DFT results

zinc-blende GaAs [F-43m], Pt on Ga's site, charge +1; DFT (r2SCAN) (remark: rough, as its electronic state depends on the k-points; rough, as its distortion may be an artifact of one k-point); distance from Pt to As (the 2 nearest As) 2.41 Å; distance from Pt to As (the 3rd to 4th nearest As) 2.43 Å